Calculated properties

r2SCAN gives LiSc2OsO6 [P21/c] a shortest Li nearest-neighbour distance of 1.959 Å and a maximum distance from Li to its first-shell neighbors of 2.048 Å.
r2SCAN gives Li₂Pt₂La₄In₇Mg [P1, triclinic] (biaxially strained by -1.5% in the (001) plane) (remark: doubtful) a shortest Li nearest-neighbour distance of 2.742 Å.
r2SCAN predicts that Li14MnCuO9 [P3] (+2% biaxial strain in the (0001) plane) (remark: doubtful: the cells may be in different spin or electronic states, so their differences needn't come from the stated change) has a shortest Li nearest-neighbour distance of 1.897 Å.